Computed values

We ran RPBE on a single F adatom on clean TiN(100) (remark: not checked against measurements; the program warned about an electronic state) and found that its adatom adsorption energy, E_ads = E(slab+atom) − E(slab) − E(atom) is -5.140 eV.